When Al(CH3)2Cl on Mo(110) is calculated with r²SCAN+rVV10//rev-vdW-DF2 (remark: the same calculation in rev-vdW-DF2 missed its lab check on binding energies; some starts fell apart, so it may be short-lived), the ΔG of adsorption at 200 °C and a pressure of 10 Pa, harmonic adsorbate model is -0.92 eV, the ΔG of adsorption at 300 °C and a pressure of 10 Pa, harmonic adsorbate model is -0.64 eV and the ΔG of adsorption at 400 °C and a pressure of 10 Pa, harmonic adsorbate model is -0.35 eV.

When the Al vacancy in alpha-aluminum oxide (charge +3, spin 2, about C1 symmetry, nucleus: O with 4 Al at 1.89 to 2.05 Å, 4.46 Å from the atom with the most spin) is calculated with HSE06 (remark: a lower, rearranged state exists; the state is in doubt; the ground state is unsure), the ¹⁷O isotropic hyperfine coupling constant is -9.62 MHz, the anisotropic part b of the ¹⁷O hyperfine interaction (A∥ = a_iso + 2b) is -10.6 MHz, the ¹⁷O nuclear quadrupole coupling e²Qq/h is -2.41 MHz, the asymmetry parameter η is 0.53, the net unpaired spin inside the atomic Voronoi polyhedron is 0.248 electrons and the site-projected net spin of s character (PAW sphere) is 0.007 electrons.

We ran scalar-relativistic ωB97M-V on the neon–cobalt neutral-atom pair in isolation (CM-frame energies, classical scattering off the repulsive wall of the lowest electronic state found) (remark: not checked against measurements) and found that its momentum-transfer cross section at 100 eV is 2.53 Å², its momentum-transfer cross section at 300 eV is 1.40 Å², its momentum-transfer cross section at 1000 eV is 0.668 Å² and its momentum-transfer cross section at 3000 eV is 0.309 Å².

When gaseous InMe2(nBu) (name: butyldimethylindium) is calculated with r²SCAN-D4//ωB97X-D3(BJ) (remark: not checked against measurements), the ionisation energy (vertical) is 8.15 eV, the adiabatic ionisation potential (AIP) is 7.19 eV, the adiabatic EA is 0.37 eV and the vertical photodetachment energy of the anion is 1.06 eV.

When the gas-phase reaction Se(NiPr2)2 → SeH(NiPr2) + iPrN=CMe2 is calculated with r²SCAN-D4//PBE0-D3(BJ) (remark: not checked against measurements), the heat of reaction at 298 K (ΔH, negative if exothermic) is 18.4 kJ mol⁻¹.

We ran r²SCAN on HSE06 geometries on the vacancy-H pair (V_Si–H_i) in Si (silicon) (charge 0, spin 1/2, about Cs symmetry, nucleus: Si with 3 Si at 2.35 to 2.49 Å, 3.72 Å from the atom with the most spin, mean of 2 alike) (remark: the isotropic part lacks core polarization) and found that its ²⁹Si Fermi contact term is -32.9 MHz and its anisotropic ²⁹Si hyperfine constant b (A∥ = a + 2b) is -1.80 MHz.

When wurtzite AlN alloyed with Ca and Si at 16.7% and 16.7% of the cation sites, respectively (single-domain (0001) epitaxial film, +2% biaxial strain, alloy modeled by one Al32Ca8Si8N48 SQS) is calculated with r²SCAN+rVV10 (remark: not checked against measurements), the elastic stiffness constant C11 is 284 GPa, the elastic stiffness constant C12 is 107 GPa, the elastic stiffness constant C13 is 99 GPa, the elastic stiffness constant C33 is 266 GPa and the elastic stiffness constant C44 is 100 GPa.

When an O vacancy in amorphous In-Zn oxide (In:Zn = 5:1) (174-atom sample no. 2) is calculated with HISS + transition-state theory with r²SCAN prefactors (remark: a learned potential made the glass; not checked against measurements), the activation energy for defect diffusion (charge +2, 100–400 °C) is 0.89 eV and the log10 of the diffusion pre-exponential factor D_0 in cm²/s, charge state +2, 100 to 400 °C is -2.2.

We ran one-shot HSE06 on r²SCAN+rVV10 orbitals and geometries on a polar o-phase (Pca21) Hf0.5Zr0.5O2 (101) film with 8 layers of metal ions and vacuum on both sides (polarization along the c axis, alternating Hf/Zr layers, coverage of 1 H2O per 37 Å² on each surface) (remark: not checked against measurements; it may have no barrier to the lower form; sensitive to the arrangement of H; only metastable; the k-mesh can miss a band edge) and found that its bulk-referenced electron affinity (positive polarization face) is 1.01 eV and its electron affinity (EA) based on the bulk conduction band edge, on the face with negative polarisation charge is 2.91 eV.

When gaseous InMe(SMe) (name: (methanethiolato)(methyl)indium) is calculated with B2GP-PLYP-D3(BJ)//ωB97X-D3(BJ) (remark: not checked against measurements), the ionisation energy (vertical) is 7.18 eV, the adiabatic ionisation potential (AIP) is 6.29 eV, the EA (vertical) is 1.36 eV, the adiabatic EA is 1.84 eV and the vertical photodetachment energy of the anion is 2.09 eV.

When Cr-doped m-Hf0.5Zr0.5O2 (P21/c), 12.5 cat% Cr, with 3.12% compensating O vacancies (0 GPa, Hf14Zr14Cr4O62 quasirandom supercell, single configuration) is calculated with r²SCAN+rVV10, the average Z*_Born(Cr) is 3.31 e, the average Z*_Born(Hf) is 5.17 e, the average Z*_Born(Zr) is 5.23 e and the average Z*_Born(O) is -2.56 e.

When Au2Ga2In (space group P63/mmc) is calculated with r²SCAN + SOC (remark: not checked against measurements), the ρ₀λ product along a (constant mean free path approximation) is 10.6 ×10⁻¹⁶ Ω m², the product of bulk resistivity and electron mean free path for current along c, with constant mean free path is 22.6 ×10⁻¹⁶ Ω m² and the direction-averaged ρ₀λ product (constant mean free path approximation) is 12.9 ×10⁻¹⁶ Ω m².